[r²SCAN+rVV10] GaN(0001) with H background coverage around the reaction site, reaction NH3(g) + C2H5* → NH2* + C2H6(g) (exchange with a surface group; the molecule's H atom bonds to the surface group's C atom, and the rest of the molecule stays on the surface) at a surface Ga atom, three-quarters of the surface atoms H-terminated, an adjacent Ga among them, A = 1.05 nm² per cell: Bader partial charge of the reacting carbon atom at the transition state = -0.40 e, Bader partial charge of the reacting hydrogen atom at the transition state = 0.34 e
[r²SCAN+rVV10] pristine Ir(111) surface, reaction RuCp2 → C10H9Ru* + H* (dissociative adsorption), surface cell area 1.02 nm² (remark: the saddle may be that of another motion): Bader partial charge of the reacting carbon atom at the transition state = -0.16 e, Bader partial charge of the reacting hydrogen atom at the transition state = 0.03 e